Calculated properties

## Hf2TaNbC4 in C2/m, (010) surface, 4.8 Å film
DFT-PBE results
surface energy σ: 3.51 J/m²

## TaBaS3 in P63/mmc
DFT-PBEsol results
electronic DOS in a window of about ±0.2 eV centered on the Fermi energy: 0.290 states/eV per atom

## ordered Hf0.5Zr0.5, slab cut parallel to the (11-20) plane, ~10 Å thick, outermost Hf replaced by Ga
DFT-PBE results
work function: 3.59 eV

## AgMoRb2Cl6 in Fm-3m
DFT-PBEsol results
largest local magnetic moment (spin contribution): 2.387 Bohr magnetons

## Ga6Te2SSe3 in P321
PET-OMAD-S+D3(BJ) (machine-learned potential) results
ΔHf: -0.45 eV atom⁻¹

## InLi4Na2Sb in R-3m, neutral antimony-on-lithium antisite defect (Sb_Li) (next to 3 In, 6 Li, 4 Na and 1 Sb), 32 atoms/cell
DFT-PBEsol results
average outward relaxation of the first-neighbor shell around the defect: 0.044 Å
maximum change in position of a host atom: 0.448 Å

## AlInSc3N5 in I4mm
DFT-PBEsol results
hole effective mass (harmonic mean over directions): 0.342 mₑ

## InSc2YN4 in I-4m2, zinc substituting for indium (Zn_In), site fraction 1/4
PET-MAD-S 1.6 (machine-learned potential) results
energy of substitution: 0.74 eV

## GeSi2N4 in Pm
RPBE results
calculated largest energy gap near the Fermi level: 3.656 eV
calculated energy gap between occupied and unoccupied states: 3.656 eV

## PbSi2Ge3 in P3m1, neutral native germanium interstitial (Ge_i), 24 atoms/cell
DFT-PBE results
electronic DOS in a window of about ±0.4 eV centered on the Fermi energy: 0.217 states/eV per atom

## CrB-type vanadium monoboride
DFT-PBEsol results
electronic DOS in a window of about ±0.2 eV centered on the Fermi energy: 0.310 states/eV per atom
average Fermi velocity: 3.850 10⁵ m/s

## ordered Sn0.2Si0.8C in R3m, neutral carbon vacancy (V_C) (site 4 of 5), 30-atom supercell, referenced to the pure elements
PET-OMAD-S (machine-learned potential) results
defect formation energy: -0.74 eV

## yttrium orthoniobate in P2/c
DFT-PBEsol results
lowest zone-center optical phonon frequency (negative if imaginary): 143.1 cm^-1
average high-frequency dielectric constant: 4.987
n∞ (orientational average): 2.233

## molybdenum monocarbide(10-10) surface in P63/mmc, 5.0 Å thick
DFT-PBE results
electronic DOS in a window of about ±0.2 eV centered on the Fermi energy: 0.807 states/eV per atom

## NbSiP in P4/nmm, neutral phosphorus vacancy (V_P), 24 atoms/cell
DFT (LDA) results
electronic DOS in a window of about ±0.4 eV centered on the Fermi energy: 0.280 states/eV per atom

## ScB3O6 in C2, Pb substituting for Sc, 1 in 4
optB86b-vdW results
remark: doubtful: it includes the strain energy of another functional's geometry
energy of substitution: 7.31 eV